Calculated properties

- amorphous Hf80Zr20 oxynitride with 50% N: r2SCAN+rVV10 (remark: a learned potential made the glass) ρ 9.24 g/cm3
- a-(In2O3)0.491(Ga2O3)0.263(ZnO)0.246: r2SCAN+rVV10 (remark: a learned potential made the glass) ρ 6.302 g/cm3, Young's modulus 110.126 GPa, avg. CN of cations 5.100, average nearest-neighbor bond length 2.067 Å, per-atom formation energy -1.830 eV per atom